With transition-state theory on r2SCAN+rVV10, we obtain for the reaction Mo(PhEt)2 → Mo(PhEt)* + PhEt (Mo(PhEt)2 = bis(ethylbenzene)molybdenum) on amorphous Si3N4 with F and NH surface densities of 4.3 and 4.3 nm⁻², respectively (1.16 nm² cell, gas at 10 Pa) (remark: this method missed its lab check on sticking probabilities; a lower path may exist; a structure isn't fully relaxed; an upper limit; crowded by its periodic images; from a constrained structure, not a true saddle; its edge-sharing tetrahedra may be unusually reactive; one patch of a glass that a learned potential made; the slab has a lower form; with estimated vibrations) a log10(net TOF / s⁻¹) at 150 °C, without competing reactions of -16.7, a log10(net TOF / s⁻¹) at 250 °C, without competing reactions of -14.1, a log10(net TOF / s⁻¹) at 350 °C, without competing reactions of -12.2 and a log10(net TOF / s⁻¹) at 450 °C, without competing reactions of -10.9.

With transition-state theory on rev-vdW-DF2//r2SCAN+rVV10, we obtain for tetrakis(dimethylamido)hafnium adsorbed on a full inhibitor layer of 1-octanethiol (bound by OctSH → C8H17S* + ½ H2; 6.1 per nm²), less one molecule per cell, on pristine W(110) (1.48 nm² cell, gas at 10 Pa) (remark: not checked against measurements; with estimated vibrations) a log10 of the fractional coverage of physisorbed or chemisorbed intact molecules in equilibrium with the gas at 250 °C, not counting reactions of -11.1.

With transition-state theory on optB88-vdW//r2SCAN+rVV10, we obtain for the reaction O-[C10H23Si]* + Ru(EtCp)2 → O-Ru(EtCp)* + [C10H23Si]EtCp (Ru(EtCp)2 = bis(ethylcyclopentadienyl)ruthenium) at a full inhibitor layer of (dimethylamino)dimethyl(octyl)silane (bound by SiMe2(nOct)(NMe2) + H* → SiC10H23* + C2H7N; 2.8 per nm²), less one molecule per cell, on amorphous SiO2 with 4.1 OH per nm² (1.45 nm² cell, gas at 10 Pa) (remark: not checked against measurements; from a constrained structure, not a true saddle; one patch of a glass that a learned potential made; the final products' energy is unknown; the reference layer relaxed to a lower form; the slab has a lower form; with estimated vibrations) a log10(net TOF / s⁻¹) at 150 °C, without competing reactions of -55.9, a log10(net TOF / s⁻¹) at 250 °C, without competing reactions of -45.8 and a log10(net TOF / s⁻¹) at 350 °C, without competing reactions of -39.0.

Calculations on the reaction [C8H17O3P]H* + MoCl5 → [C8H17O3P]MoCl4* + HCl at a full inhibitor layer of octylphosphonic acid (bound by OctPO3H2 → PC8H18O3* + ½ H2; 5.9 per nm²), less one molecule per cell, on pristine Mo(110) (1.54 nm² cell, gas at 10 Pa) with transition-state theory on rev-vdW-DF2//r2SCAN+rVV10 (remark: not checked against measurements; a higher saddle may lie on the way; each molecule is taken to wait as the bound ion; from a constrained structure, not a true saddle; the adsorbed precursor is ionized, so this holds only at about one per cell; the reference layer relaxed to a lower form; with estimated vibrations) yield a log10(net TOF / s⁻¹) at 250 °C, without competing reactions of -5.0, a log10(net TOF / s⁻¹) at 400 °C, without competing reactions of -3.9 and a log10(net TOF / s⁻¹) at 550 °C, without competing reactions of -3.3.

With optB88-vdW//r2SCAN+rVV10, we obtain for the reaction [C7H7N]H* + Hf(NMe2)4 → [C7H7N]Hf(NMe2)3* + HNMe2 (Hf(NMe2)4 = tetrakis(dimethylamido)hafnium) at a full inhibitor layer of p-toluidine (bound by toluidine + OH* → C7H8N* + H2O; 4.2 per nm²) on amorphous HfO2 with 6.7 OH per nm² (1.19 nm² cell) (remark: not checked against measurements; from a constrained structure, not a true saddle; one patch of a glass that a learned potential made) a transition-state energy relative to the separated reactants of 3.74 eV and an activation barrier from the adsorbed state of 4.65 eV.

Calculations on the reaction TiI4 → TiI3* + I* at a full inhibitor layer of aniline (bound by aniline → C6H6N* + ½ H2; 1.9 per nm²), less one molecule per cell, on pristine Ru(0001) (1.57 nm² cell) with rev-vdW-DF2//r2SCAN+rVV10 (remark: not checked against measurements; an unconfirmed saddle; other bonds change too) yield a transition-state energy relative to the separated reactants of -5.14 eV.

With transition-state theory on r2SCAN+rVV10, we obtain for the reaction N-H* + MoOCl4 → N-MoCl4(OH)* on TiN(111), with a full layer of NH in the places of the next N (0.93 nm² cell, gas at 10 Pa) (remark: this method missed its lab check on sticking probabilities; crowded by its periodic images; the adsorbed molecule is an ion) a log10 of the pre-exponential factor for the reaction from the adsorbed state in s⁻¹ at 250 °C of 13.0 and a log10 k_fwd (k_fwd in s⁻¹, adsorbed reactant) at 250 °C of 1.4.

Calculations on the reaction O-H* + MoO2(acac)2 → O-MoO2(acac)* + Hacac (MoO2(acac)2 = bis(acetylacetonato)dioxomolybdenum) at a full inhibitor layer of bis(dimethylamino)dimethylsilane (bound by SiMe2(NMe2)2 + H* → SiC4H12N* + C2H7N; 1.8 per nm²), less one molecule per cell, on amorphous Al2O3 with 7.2 OH per 100 Å² of surface (1.11 nm² cell, gas at 10 Pa) with transition-state theory on ωB97M-V//r2SCAN+rVV10 (remark: not checked against measurements; one patch of a glass that a learned potential made; the slab has a lower form; with estimated vibrations) yield a kB T² d ln k_des/dT for the gaseous product at 250 °C of 0.79 eV and a common logarithm of k_des in s⁻¹ for the volatile product at 250 °C of 10.3.

Calculations on the reaction C4H7O2* → C4H7O* + O* at a full inhibitor layer of butanoic acid (bound by nPrCOOH → C4H7O2* + ½ H2; 6.1 per nm²) on pristine Cu(111) (1.48 nm² cell) with rev-vdW-DF2//r2SCAN+rVV10 (remark: r2SCAN+rVV10 missed its lab check on layers' densities and losses; the products may lie far above their lowest places) yield a ΔE_rxn to the adsorbed products of 1.84 eV.

Calculations on the reaction MoCl5 → MoCl4* + Cl* at a full inhibitor layer of butylphosphonic acid (bound by BuPO3H2 → PC4H10O3* + ½ H2; 5.2 per nm²) on bare TaN(100) (cubic, distorted) (1.54 nm² cell) with rev-vdW-DF2//r2SCAN+rVV10 (remark: not checked against measurements; a structure isn't fully relaxed; from a constrained structure, not a true saddle; its electronic state is in doubt; the adsorbed precursor is ionized, so this holds only at about one per cell; the ideal slab's distortion is peculiar to this cell) yield an activation barrier from the adsorbed state of 5.84 eV.

Calculations on the reaction C2H3O2* → CH3* + CO2 at a full inhibitor layer of acetic acid (bound by AcOH + OH* → C2H3O2* + H2O; 3.8 per nm²) on disordered RuO2 on Ru(0001) with an OH density of 3.8 nm⁻² (ruthenium native-oxide model) (1.57 nm² cell) with r2SCAN+rVV10 (remark: this method missed its lab check on layers' densities and losses; a higher saddle may lie on the way; a structure isn't fully relaxed; its electronic state is in doubt; one patch of a glass that a learned potential made) yield a barrier height of 2.25 eV.